Simulation summary

Formula; Space group; Case; Functional; Share of κ_lat due to interband phonon tunnelling at 300 K (r2SCAN, Boltzmann equation, mass substitution on one element) [%]; Four-phonon scattering fraction for heat-carrying modes at 300 K from the Boltzmann transport equation with r2SCAN and an altered atomic mass for one element [%]; Λ_50 at 300 K (phonon BTE, r2SCAN, mass of one element changed) [nm]; r2SCAN phonon thermal conductivity in the a direction at 300 K from Boltzmann transport theory with one element's mass artificially altered [W m⁻¹ K⁻¹]; b-axis lattice thermal conductivity at 300 K (BTE, r2SCAN) with the atomic mass of one element changed [W m⁻¹ K⁻¹]; Lattice thermal conductivity along the c axis at 300 K (BTE, r2SCAN, one element's mass modified) [W m⁻¹ K⁻¹]
BiMgNa; P4/nmm; temperature: 300, mass of: Bi, mass: 121.8; Boltzmann equation in r2SCAN+rVV10, with Bi's mass set to 121.8; 3.33; 14.4; 19.8; 2.96; 2.96; 1.65
ZnInPS; R3m; temperature: 300, mass of: S, mass: 16.0; Boltzmann equation in r2SCAN+rVV10, with S's mass set to 16; 0.45; 16.3; 165.9; 17.00; 17.00; 17.28